Calculated properties

When Ge3La2Rh4Y in P-4m2, tetragonal is calculated with DFT-r2SCAN (remark: metallic, and in good metals electrons carry most of the heat), the bulk over shear modulus is 3.38, the longitudinal sound speed is 4.51 km/s, the transverse sound speed is 2.08 km/s, the mean sound speed is 2.34 km/s, the Debye temperature is 258 K and the minimum lattice thermal conductivity is 0.66 W/(m K).

When CaNiSn in Pnma, orthorhombic is calculated with DFT-r2SCAN, the volume is 21 Å³ per atom.

We ran DFT-r2SCAN on Bi2Li3S6Tb in C2/m, monoclinic and found that its electron mass (at 3° from a) is 0.35 m_e, its electron mass (along b) is 0.39 m_e and its electron mass (at 3° from the normal to the ab plane) is 4.7 m_e.

When FeGa2Hf3Zr3 in P-62m, hexagonal is calculated with DFT-r2SCAN, the sizes of spin moments (with spin-orbit coupling, Fe) is 1.34 μB.

We ran DFT-r2SCAN on Cu5Si in Cm, monoclinic and found that its electrons per atom (filled shells, Cu 3d) is 9.8, its band centre from the Fermi level (filled shells, Cu 3d) is -3.42 eV, its electrons per atom (filled shells, Si 3p) is 3.3 and its band centre from the Fermi level (filled shells, Si 3p) is -4.96 eV.

We ran DFT-HSE06 on VWO4 in Pna21 and found that its sizes of the largest moments within atomic spheres (V) is 1.53 μB and its sizes of the largest moments within atomic spheres (W) is 0.44 μB.

We ran r2SCAN+U shifted to the HSE06 gap on AlCrF6Na in Imma, orthorhombic and found that its refractive index at 589 nm (along a) is 1.39, its refractive index at 589 nm (along b) is 1.42 and its refractive index at 589 nm (along c) is 1.39.

When InTh2 in I4/mcm, tetragonal is calculated with DFT-r2SCAN, the mean Bader basin volume (Th) is 31.9 Å³ and the mean Bader basin volume (In) is 28.6 Å³.

We ran r2SCAN+rVV10 on As2PbSn2 in R-3m, rhombohedral and found that its plasma frequency is 4.51 eV, its rms Fermi velocity is 8.92 ×10⁵ m/s, its resistivity times mean free path is 23.0 ×10⁻¹⁶ Ω m², its lowest plasma frequency is 4.15 eV, its highest plasma frequency is 5.15 eV and its resistivity times mean free path along best axis is 18.6 ×10⁻¹⁶ Ω m².

When SrMnO2Cl in Cmcm is calculated with r2SCAN+U, the electrons per atom (filled shells, Mn 3d) is 5.0, the band centre from the valence band top (filled shells, Mn 3d) is -2.68 eV, the electrons per atom (filled shells, O 2p) is 5.1, the band centre from the valence band top (filled shells, O 2p) is -1.98 eV, the electrons per atom (filled shells, Cl 3p) is 5.8 and the band centre from the valence band top (filled shells, Cl 3p) is -1.82 eV.

We ran DFT-r2SCAN on Ca2AlO3F in P4/nmm and found that its energy above hull is 23 meV/atom, its cohesive energy is 5.93 eV/atom and its density is 3.56 g/cm³.

We ran DFT-r2SCAN on TaVSi in P4/nmm and found that its states at the Fermi level is 0.50 per eV per atom.

We ran DFT-r2SCAN on V7Sn in I4/mmm and found that its colour CIELAB (L*) is 77, its colour CIELAB (a*) is 1, its colour CIELAB (b*) is 1 and its colour CIELAB (C*) is 2.

When Al2IrNi2PdTi2 in P-4m2, tetragonal is calculated with DFT-r2SCAN, the states at Fermi level with spin-orbit coupling is 0.69 per eV per atom.

When NiOsF6 in R-3 is calculated with r2SCAN+U, the sizes of spin moments (with spin-orbit coupling, Ni) is 1.73 μB and the sizes of spin moments (with spin-orbit coupling, Os) is 0.94 μB.

When B3F12Np in P63/m, hexagonal is calculated with r2SCAN shifted to the HSE06 gap, the onset of direct absorption at 1 per μm is 4.25 eV, the calculated onset above band gap is 0.00 eV, the onset of direct absorption at 10 per μm is 7.53 eV, the direct absorption at 589 nm is 0.00 per μm and the efficiency of an ideal solar cell 0.5 μm thick by direct absorption is 0.0 %.

We ran DFT-r2SCAN on InMg4Sn3Sr2 in P-4m2, tetragonal and found that its electrons per atom (filled shells, In 5s) is 1.5, its band centre from the Fermi level (filled shells, In 5s) is -5.19 eV, its electrons per atom (filled shells, In 5p) is 2.8, its band centre from the Fermi level (filled shells, In 5p) is -2.16 eV, its electrons per atom (filled shells, Sn 5s) is 1.7 and its band centre from the Fermi level (filled shells, Sn 5s) is -7.34 eV.

When Al7Cu4Mg3 in C2/m, monoclinic is calculated with DFT-r2SCAN, the elastic constant (C46) is 4.2 GPa.

When the 193Ir Mössbauer spectrum of Ir4SiP in P4/mmm is calculated with DFT-r2SCAN, the isomer shift against Ir metal (Ir) is -0.55 mm/s.

We ran DFT-r2SCAN on CeLi4S8Y3 in R-3m, rhombohedral and found that its mean Bader basin volume (Li) is 4.0 Å³, its mean Bader basin volume (Ce) is 19.4 Å³, its mean Bader basin volume (Y) is 14.3 Å³ and its mean Bader basin volume (S) is 32.2 Å³.

When Y3GeN2 in P63/mmc is calculated with DFT-r2SCAN, the nearest neighbours (Y–N) is 2.39 Å and the nearest neighbours (Y–Ge) is 3.03 Å.

When GaIn2Pd4Y in R-3m, rhombohedral is calculated with DFT-r2SCAN, the electrons per atom (filled shells, Y 4d) is 2.0, the band centre from the Fermi level (filled shells, Y 4d) is -2.97 eV, the electrons per atom (filled shells, Pd 4d) is 9.3, the band centre from the Fermi level (filled shells, Pd 4d) is -3.42 eV, the electrons per atom (filled shells, In 5s) is 1.1 and the band centre from the Fermi level (filled shells, In 5s) is -6.36 eV.

When MnInAlSe4 in I-4 is calculated with r2SCAN+rVV10, the distance to the next valence band of its spin is 0.06 eV.

When DyK2SbTe4 in P2/m, monoclinic is calculated with r2SCAN+rVV10, the electron mass (along b) is 0.15 m_e, the electron mass (at 3° from a) is 0.31 m_e and the electron mass (at 3° from the normal to the ab plane) is 0.63 m_e.

We ran DFT-r2SCAN on Ag4CaIn2 in R-3m, rhombohedral and found that its interband ε2 (0.5 eV) is 93, its interband ε2 (0.75 eV) is 61, its interband ε2 (1 eV) is 45, its interband ε2 (1.25 eV) is 26, its interband ε2 (1.5 eV) is 18 and its interband ε2 (2 eV) is 8.1.

When Ga3Hf3Sb3Ti7 in P-62m, hexagonal is calculated with DFT-r2SCAN, the field gradient Vzz (Hf) is 2.96 ×10²¹ V/m², the field gradient's asymmetry (Hf) is 0.19, the quadrupole coupling size (Hf) is 242 MHz, the highest NQR line (Hf) is 51.6 MHz, the field gradient Vzz (Ga) is 5.06 ×10²¹ V/m² and the field gradient's asymmetry (Ga) is 0.79.

We ran DFT-r2SCAN on Nd3GaO6 in Cmc21 and found that its bulk over shear modulus is 2.44, its longitudinal sound speed is 5.65 km/s, its transverse sound speed is 2.91 km/s, its mean sound speed is 3.26 km/s, its Debye temperature is 394 K and its minimum lattice thermal conductivity is 1.1 W/(m K).

We ran DFT-r2SCAN on FeRh9Zn2 in P4/mmm and found that its mean Bader charge (Fe) is 0.80 e, its mean Bader charge (Rh) is -0.21 e and its mean Bader charge (Zn) is 0.54 e.

We ran DFT-HSE06 on NaAgGa2S4 in I-4 and found that its calculated band gap is 2.9 eV.

We ran r2SCAN+rVV10 shifted to the HSE06 gap on BiBr6Yb in R3, rhombohedral and found that its calculated onset above band gap is 0.01 eV, its onset of direct absorption at 10 per μm is 2.24 eV, its direct absorption at 589 nm is 0.00 per μm and its efficiency of an ideal solar cell 0.5 μm thick by direct absorption is 16.6 %.

We ran DFT-r2SCAN on RhS4Y5 in I4/mmm, tetragonal and found that its absorption of a small sphere in water (400 to 700 nm) is 33 μm²/μm³ and its absorption of a small sphere in water (700 to 1350 nm) is 11 μm²/μm³.

When Ba2EuI6 in P-62m, hexagonal is calculated with DFT-HSE06, the calculated least direct gap is 2.84 eV and the calculated band gap with spin-orbit coupling is 2.50 eV.